First-principles data

ordered Sn0.25Si0.25Ge0.5 (P3m1), Sb dopant on a Sn site, under +2% of biaxial strain in the (0001) plane, 1 in 9 | PBE (remark: doubtful) | density of states within about 0.4 eV of the Fermi energy: 0.137 states/eV per atom
TaGe2 (P3_212), Al dopant on a Ge site, 1 in 18 | PBEsol | density of states within about 0.4 eV of the Fermi energy: 0.317 states/eV per atom
SiTe2, freestanding sheet | optB86b-vdW | density of states within about 0.4 eV of the Fermi energy: 0.459 states/eV per atom
MoSTe (Pm) | PBE+D3(BJ) | density of states within about 0.4 eV of the Fermi energy: 0.379 states/eV per atom